Calculated properties

r²SCAN run on Ru interstitial in a-LaAlO3, net charge +3, Fermi energy at midgap, cell average over ground-state sites (remark: not checked against measurements; a learned potential made the glass) finished: dissolution energy relative to bulk Ru = 3.24 eV, formation energy with μ_Ru set to the energy of an isolated Ru atom = -3.03 eV
ωB97M-V//ωB97X-D3(BJ) run on gas-phase dissociation AlCl3(thf)⁻ (in loosely held pieces) → AlCl2(thf)⁻ (as loosely held pieces) + Cl, thf: tetrahydrofuran (remark: not checked against measurements; the ion is at best metastable; a dipole-bound anion wouldn't show in this basis) finished: dissociation energy D_0 = 3.82 eV
ωB97M-V//r²SCAN+rVV10 run on unmodified α-Al2O3(0001) surface, etch step *AlF + HF(g) → *AlF-F + H (on 1 O) (HF splitting its H-F bond; once the site has reacted with 1 HF), cell area 1.37 nm² (remark: not checked against measurements; a barrierless path may exist) finished: energy barrier from the adsorbed state = 0.62 eV, transition-state energy vs. reactants at infinite separation = -0.04 eV, energy barrier for the back reaction = 0.28 eV
r²SCAN run on interstitial C at the coincidence interface of B20 CoSi(001) with Ru(0001), one impurity atom per 0.96 nm², near-coincidence match of 5:15 surface cells, in-plane rotation 11.6°, misfit accommodated by straining the ruthenium 2.5% and -1.4% (remark: not checked against measurements; an idealized interface, with no sites tried inside the Ru; the host has moments that may be an artifact; the interface was relaxed in a higher electronic state; the conductor would break within itself first) finished: free-surface segregation energy from an interstitial site in bulk CoSi (negative if bound) (solute on the Ru fracture surface) = -4.51 eV
DFT-LDA run on HfO2:(In,Nb) in the polar Pca2₁ phase, on 3.12% and 3.12% of cation sites respectively, no applied stress, random alloy modelled by one Hf30InNbO64 SQS, single-domain, axis convention: 1 the longest axis, 3 parallel to P on the fluorite-referenced branch (remark: not checked against measurements) finished: piezoelectric strain constant d33 = -2.5 pm/V, piezoelectric strain constant d31 = -1.8 pm/V, piezoelectric strain constant d32 = -1.7 pm/V, piezoelectric strain constant d15 = -1.7 pm/V, piezoelectric strain constant d24 = 7.5 pm/V, clamped-film piezoelectric coefficient d33,f along c = -3.69 pm/V
transition-state theory on HSE06-D3(BJ)//r²SCAN+rVV10 run on OH-terminated amorphous HfO2 (6.7 OH nm⁻²), reaction [C5H7O2]* + Hf(MeCp)2Me(OMe) → Me* + [C5H7O2]Hf(MeCp)2(OMe)* (Hf(MeCp)2Me(OMe) = methoxo(methyl)bis(methylcyclopentadienyl)hafnium) at a full inhibitor layer of acetylacetone (enol) (bound by Hacac + OH* → C5H7O2* + H2O; 3.3 per nm²), in-plane cell area 1.19 nm², pressure of the gas 10 Pa (remark: not checked against measurements; a product has no bond to the surface, and might desorb; an unconfirmed saddle; one patch of a glass that a learned potential made; the product can fall back, so it assumes a further step that takes 1 s; with estimated vibrations) finished: base-10 logarithm of the per-site net rate in s⁻¹ at 150 °C, assuming no competing reactions = -21.3, base-10 logarithm of the per-site net rate in s⁻¹ at 250 °C, assuming no competing reactions = -18.1, base-10 logarithm of the per-site net rate in s⁻¹ at 350 °C, assuming no competing reactions = -17.5
DD-PBE0 on HSE06 geometries run on 3C-silicon carbide in F-43m, cubic, carbon divacancy (Vac(C)–Vac(C)), 3C polytype, charge +1, spin 1/2, about Cs symmetry, nucleus: Si with 3 C at 1.87 to 1.91 Å and 1 Si at 2.63 Å, with the most spin, mean of 2 alike (remark: the isotropic part lacks core polarization) finished: isotropic HFCC of ²⁹Si = -210 MHz, anisotropic ²⁹Si hyperfine constant b (A∥ = a + 2b) = -28.8 MHz
LC-ωPBE run on near-interface Si dangling bond with two C and one N back-bonds at nitrided SiO2 on 4H-SiC(11-20), 0.6 Å into the 4H-SiC from interface 1, total charge 0, reaction: Si• + HCl → Si-Cl + H (remark: one path at one site in one model; the start is hardly a minimum; the reactants have a lower arrangement; not checked against measurements) finished: ΔEIS vs. DB⁰ + HCl(g) = 0.99 eV
ωB97M-V/C-PCM//B3LYP-D4 run on reaction of the OH⁻ anion with Ga(OH)2(H2O)–PH2 (model compound for GaP) that cleaves the Ga–P linkage in water, 6 additional explicit water molecules, 1 M etchant, hydrolysis (remark: this method missed its lab check; in ωB97M-V/SMD it lies below a neighboring minimum, so is no barrier from that side; includes the metal's uptake of water; the metal may hold too few waters) finished: Gibbs energy ΔG of transition state 2 (transfer of hydrogen) relative to the infinitely separated reactants at 25 °C = 5.2 kJ mol⁻¹
ωB97M-V//r²SCAN+rVV10 run on amorphous SiO2 with 4.1 OH per nm², etch step (*O)2SiF2 + HCl(g) → (*O)SiClF2 + *OH (HCl breaking the Si-O back bond), at a site where one Si atom starts bonded to F at 1.58, F at 1.58, O at 1.59, O at 1.61 Å, 1.45 nm² cell (remark: r2SCAN+rVV10 missed its lab check on barriers; one patch of a glass that a learned potential made; one site of one small amorphous model; the reference surface relaxed to a lower form; the surface is metastable, as it has a lower form) finished: energy barrier from the adsorbed state = 1.40 eV, transition-state energy vs. reactants at infinite separation = 1.09 eV, energy barrier for the back reaction = 0.83 eV
r²SCAN + Boltzmann transport with electron-phonon scattering run on NiAs-type PtSb in P63/mmc (remark: this method missed its lab check on Hall coefficients for a constant mean free path) finished: weak-field ordinary Hall coefficient at 295 K with the magnetic field along the a axis = -0.736 ×10⁻¹⁰ m³/C, ordinary part of the weak-field Hall coefficient at 295 K for H//c (RH < 0 if electron-like) = -1.73 ×10⁻¹⁰ m³/C, 295 K ordinary Hall coeff. (low field, avg. over directions, − for electrons, + for holes) = -1.07 ×10⁻¹⁰ m³/C, phonon-limited Hall mobility at 295 K from direction-averaged transport coefficients = 5.9 cm²/Vs
r²SCAN+rVV10 run on bare Cu(111), reaction SiMe2(tBu)(NMe2) → C8H20NSi* + H* (by C-H scission; SiMe2(tBu)(NMe2) = (tert-butyl)(dimethylamino)dimethylsilane), 0.88 nm² cell finished: dTS(C–H) of the bond cleaved in the reaction = 2.12 Å, TS imaginary frequency (lower bound) = 47 1/cm, ZPE correction to ETS (reference: separated reactants) = -0.16 eV
r²SCAN run on gallium arsenide in F-43m, cubic, Te_As substitutional defect at a 30° Shockley partial with As core, Burgers vector 1/6⟨112⟩, line along ⟨110⟩, glide plane (111), core structure: glide set, with its core atoms paired along the line, one defect per 16.0 Å of line (remark: not checked against measurements; includes the potential of a charged line, which depends on the cell) finished: (+1/-1) transition level above the bulk valence band maximum for the defect at the dislocation core = 0.25 eV
r²SCAN+SOC + Boltzmann transport with a constant mean free path run on 6R-calcium digermanide in R-3m, rhombohedral, geometry optimized at the r²SCAN level (remark: not checked against measurements) finished: orbital magnetoresistance with the field perpendicular to the current (three-axis average, field × mean free path = 100 T nm) = 2.5 %, orbital magnetoresistance with the field perpendicular to the current (three-axis average, field × mean free path = 1000 T nm) = 110 %, longitudinal Lorentz-force magnetoresistance Δρ/ρ0 (three-axis mean, B × mean free path = 100 T nm) = 0.82 %, longitudinal Lorentz-force magnetoresistance Δρ/ρ0 (three-axis mean, B × mean free path = 1000 T nm) = 19 %
harmonic transition-state theory on r²SCAN+rVV10//rev-vdW-DF2 run on the reaction RuCl4* + AlCl3* → AlCl4* + RuCl3* on Al-terminated RuAl(100) (remark: the same calculation in rev-vdW-DF2 missed its lab check on barriers; close to its periodic image, so may depend on the cell's size) finished: log10 of the forward rate constant in s⁻¹ at 200 °C, per site at unit coverages = 0.1, log10 of the forward rate constant in s⁻¹ at 300 °C, per site at unit coverages = 2.3, log10 of the forward rate constant in s⁻¹ at 400 °C, per site at unit coverages = 3.8
rev-vdW-DF2//r²SCAN+rVV10 run on non-crystalline Si3N4 with 4.3 surface NH2 and 4.3 surface NH per square nanometer, reaction [C5H9O2]* + HfCl4 → Cl* + [C5H9O2]HfCl3 at a full inhibitor layer of pivalic acid (bound by tBuCOOH + NH2* → C5H9O2* + NH3; 3.4 per nm²), less one molecule per cell,, supercell area of 1.16 nm² (remark: not checked against measurements; an unconfirmed saddle; its edge-sharing tetrahedra may be unusually reactive; one patch of a glass that a learned potential made; the slab has a lower form) finished: ETS − E(separated reactants) = 0.73 eV, reaction barrier from the adsorbed state = 1.77 eV
LC-ωPBE-D3(BJ)/SMD//B3LYP-D4 run on Si–O bond cleavage in Si(OSiH3)2F-OSiH3 (a cluster model of SiO2) by aqueous F⁻ in the presence of NH4⁺, associative mechanism, not the lowest pathway located, 3 additional explicit waters, preformed etchant complex at 1 mol/L (remark: this method missed its lab check) finished: ΔG‡ at 25 °C (maximum rise in G from the reactants or any prior minimum) = 78.9 kJ mol⁻¹
r²SCAN run on amorphous multicomponent oxide with In, Ga and Zn cations in a mole ratio of 2:2:1, In atom (with a share of the trapped electrons; neighbours O at 2.16, 2.17, 2.26 and 2.27 Å; nearest metal In at 2.79 Å; 3.98 Å from the defect) at interstitial H (charge -1; as a hydroxyl; nearest metals Zn at 2.4 Å, Zn at 2.5 Å, In at 2.8 Å, In at 2.9 Å and In at 2.9 Å) (remark: such values missed their lab check, which had only other elements; a learned potential made the glass; metals trap two of the electrons, and in HSE06 such forms are almost never as stable as charge +1; includes a lasting rearrangement of the glass; the sign means little, as η is near 1) finished: QCC C_Q for In-115 = -268 MHz, quadrupole asymmetry parameter η = 0.95
harmonic transition-state theory on r²SCAN+rVV10//rev-vdW-DF2 run on reaction MoCp(CO)2(NO)* → Mo(CO)2(NO)* + (Cp)* on Mo(110) precovered with 11.4 H per nm², A = 1.75 nm² (remark: the same calculation in rev-vdW-DF2 missed its lab check on clean surfaces' barriers; an adsorbed state may be short-lived; DFT didn't follow the whole path; may be too fast, as any rise to the separated fragments isn't counted) finished: log10 kf(200 °C) in s⁻¹ = -35.1, log10 kf(300 °C) in s⁻¹ = -26.6, log10 kf(400 °C) in s⁻¹ = -20.6
r²SCAN+rVV10//rev-vdW-DF2 run on the reaction CCHCHCHC* → CHCHC* + CHC* on Al-terminated Al3Ti(110) (remark: not checked against measurements) finished: reaction energy with each species adsorbed separately = 0.36 eV
r²SCAN+rVV10 run on monoclinic (P21/c) ZrO2 with Ti on 6.25% of the cation sites, clamped to the polar phase's (111) plane at +3% biaxial strain, in its own lowest orientation, one quasi-random Zr30Ti2O64 cell (remark: not checked against measurements) finished: min(apc, bpc, cpc) = 4.980 Å, intermediate pseudocubic lattice constant = 5.153 Å, long-axis lattice parameter of the pseudocubic cell = 5.340 Å
r²SCAN run on molybdenum disilicide in I4/mmm, tetragonal, C11b crystal, shear plane (110), shear direction [1-11], cell otherwise free to relax (remark: this method missed its lab check) finished: ideal shear strength (first maximum of the true stress) = 31.3 GPa, ratio of ideal shear strength to shear modulus = 0.160
ωB97M-V//ωB97X-D3(BJ) run on gaseous Fe(PF3)3, name: tris(trifluorophosphine)iron finished: spin degeneracy of the electronic ground state = 3
HSE06 on r²SCAN+rVV10 geometries run on 2H-MoS2:Re (P63/mmc, 12.5% Mo-site substitution, [Re] = 2.3×10²¹ cm⁻³), bulk layered material, ordered neutral dopants, lattice constants fixed at pristine r2SCAN+rVV10 values, SOC neglected (remark: this method missed its lab check) finished: electron optical mass (pristine host, rigid-band model, same carrier concentration) = 0.759 m0, unscreened ħω_p (undoped host, rigid bands, same electron concentration) = 2.05 eV
transition-state theory on r²SCAN+rVV10 run on OH-terminated amorphous InGaZnO4 (6.9 OH nm⁻²), reaction O-H* + Hf(NMe2)4 → O-Hf(NMe2)3* + HNMe2 (Hf(NMe2)4 = tetrakis(dimethylamido)hafnium) at a full inhibitor layer of (dimethylamino)trimethylsilane (bound by SiMe3(NMe2) + H* → SiC3H9* + C2H7N; 3.4 per nm²), in-plane cell area 1.16 nm², pressure of the gas 10 Pa (remark: not checked against measurements; a surface atom is drawn up, over an unknown barrier; an unconfirmed saddle; one patch of a glass that a learned potential made; the slab has a lower form; with estimated vibrations) finished: base-10 logarithm of the per-site net rate in s⁻¹ at 150 °C, assuming no competing reactions = -27.9, base-10 logarithm of the per-site net rate in s⁻¹ at 250 °C, assuming no competing reactions = -23.6, base-10 logarithm of the per-site net rate in s⁻¹ at 350 °C, assuming no competing reactions = -20.7
RPBE ΔSCF on r²SCAN+rVV10 geometries run on clean (100) surface of TiN, C atom (bonded to O and Ru) of intact adsorbed tricarbonyl(2,3-dimethylbutadiene)ruthenium, adsorption density 0.86 nm⁻² (remark: its lab check passed, but had no case like this) finished: C 1s binding energy (referenced to the Fermi level, calibrated to one measured line) = 286.25 eV
DD-PBE0 run on one F atom replacing one O atom in amorphous In-Ga-Zn oxide (In:Ga:Zn atomic ratio 2:1:3), O site, d(Zn–O) = 1.85, 2.10 Å and d(In–O) = 2.15 Å in the defect-free cell (remark: a learned potential made the glass; not checked against measurements; one site in one model; includes a lasting rearrangement of the glass) finished: (+/−) charge transition level below the CBM = -0.89 eV
r²SCAN run on monoclinic ZrO2(010) between TiN(001) electrodes with 5.5 more O per nm², added C atom (bonded to 1 N at 1.34 Å, 2 Ti at 1.94 to 2.11 Å and 1 Zr at 2.38 Å; 0.8 Å outside the electrode's outer plane) at C on O's site (0.8 Å outside the electrode's outer plane) in a stack (remark: one small model of the interface; includes a wider rearrangement of the stack; atoms move off their sites) finished: topological (Bader) charge of C in the ground state = -0.36 e
rev-vdW-DF2 run on 6-atom In cluster on single-layer hexagonal BN, putative global minimum, unreacted with the surface (remark: the same calculation in r2SCAN+rVV10 missed its lab check) finished: Eb/n relative to isolated adatoms (positive = attractive) = 1.32 eV, dissociation energy for loss of one atom as an isolated adatom = 2.09 eV, energy released per atom on forming the adsorbed cluster from free gas-phase atoms (positive if exothermic) = 1.62 eV, splitting energy into 4-atom + 2-atom adsorbed clusters = 2.36 eV, splitting energy into 3-atom + 3-atom adsorbed clusters = 2.90 eV
HSE run on w-Al0.67Sc0.33N:(Hf,C) with Hf substituting 2.08% of cations and C substituting 2.08% of anions, cell and ions relaxed to zero stress, single Al31Sc16HfCN47 SQS cell (remark: the same calculation in r2SCAN+rVV10 missed its lab check) finished: kt^2 = 24.6 %
PBE0-D3(BJ)/SMD//B3LYP-D4 with no outer waters run on aqueous conversion of [In(C3H5NO2S)(H2O)4]⁺ (distorted octahedral, singlet, ligand bound by 1 amine N and 1 thiol S) to [In(C3H5NO2S)(H2O)5]⁺ (pentagonal bipyramidal, singlet, ligand bound by 1 amine N and 1 thiol S), balanced by liquid water; ligand, in any protonation state: L-cysteinate (remark: not checked against measurements) finished: change in standard Gibbs free energy at 25 °C = 29.3 kJ mol⁻¹
transition-state theory on optB88-vdW//r²SCAN+rVV10 run on bare Ru(0001), reaction MoCl5 → MoCl4* + Cl* at a full inhibitor layer of butylphosphonic acid (bound by BuPO3H2 → PC4H10O3* + ½ H2; 5.7 per nm²), 1.57 nm² cell, gas at 10 Pa (remark: not checked against measurements; each molecule is taken to wait as the bound ion; from a constrained structure, not a true saddle; the adsorbed precursor is ionized, so this holds only at about one per cell; the final products' energy is unknown; the inhibitors move aside, over an unknown barrier; the reference layer relaxed to a lower form; with estimated vibrations) finished: base-10 logarithm of the per-site net rate in s⁻¹ at 250 °C, assuming no competing reactions = -47.1, base-10 logarithm of the per-site net rate in s⁻¹ at 400 °C, assuming no competing reactions = -34.5, base-10 logarithm of the per-site net rate in s⁻¹ at 550 °C, assuming no competing reactions = -28.3